Calculated properties

| Compound | Method | Interfacial energy [J m⁻²] |
|---|---|---|
| ScIr2 on Ge(110) | r²SCAN | 0.22 |
| ZrGe/InGaP2 (110) Schottky contact | r²SCAN | 0.26 |